{"formula": "monoclinic GaIn3SbAs3", "sg": "Pm, #6", "xc": "DFT (PBEsol)", "remark": "doubtful: the cell and its end members may not have kept one structure", "energy of mixing ΔE_mix (reference states: In3GaAs4 and In3GaSb4, both in space group Amm2) [meV atom⁻¹]": 12.78}